First-principles data

formula	system	theory	remark	lg θ_eq for molecular adsorption at 250 °C, with no reactions considered
bare (0001) face of ruthenium	trichloro(cyclopentadienyl)hafnium adsorbed on a full inhibitor layer of acetylacetone (enol) (bound by Hacac → C5H7O2* + ½ H2; 2.5 per nm²), 10 Pa gas pressure, 1.57 nm² cell	transition-state theory on rev-vdW-DF2//r²SCAN+rVV10	not checked against measurements; with estimated vibrations	-8.6
OH-terminated amorphous SiO2 (4.1 OH nm⁻²)	tetrakis(dimethylamido)titanium adsorbed, 10 Pa gas pressure, 1.45 nm² cell	transition-state theory on HSE06-D3(BJ)//r²SCAN+rVV10	not checked against measurements; one patch of a glass that a learned potential made; the slab has a lower form	-4.6
OH-terminated amorphous HfO2 (6.7 OH nm⁻²)	bis(ethylcyclopentadienyl)ruthenium adsorbed on a full inhibitor layer of aniline (bound by aniline + OH* → C6H6N* + H2O; 4.2 per nm²), less one molecule per cell,, 10 Pa gas pressure, 1.19 nm² cell	transition-state theory on r²SCAN+rVV10	not checked against measurements; one patch of a glass that a learned potential made; with estimated vibrations	-7.6
Si(100)-(2×1):H with one H per dimer atom	(cyclopentadienyl)tris(dimethylamido)hafnium adsorbed, 10 Pa gas pressure, 1.18 nm² cell	transition-state theory on ωB97M-V//r²SCAN+rVV10	not checked against measurements	-8.1